Si adatom on free-standing monolayer 2H-MoS$_{2}$ by HSE (remark: not checked against measurements) -> binding energy of the free neutral atom to the sheet (positive if bound) 1.17 eV